Computed values

formula; space group; functional; remark; surface formation energy [J/m^2]
(100) intermetallic Ti5VNi4 surface; P4/m, No. 83; r2SCAN meta-GGA; perhaps lowered by a distortion; 2.2